First-principles data

## Ga_Si defect with 3 Ge and 1 Si in its coordination shell at site 1 in plane 1 of the Si0.5Ge0.5/a-Ti0.50(Si,Ge)0.50 junction (wide sample 10)
a tunnelling model on r2SCAN (VASP, relaxed) results
log10 of the contact resistivity in Ω cm²: -9.21